First-principles data

compound & symmetry & method & m$_e$* [m₀] \\
\hline
LuBiO$_4$ & C2/c & r²SCAN+D4 & 0.29 \\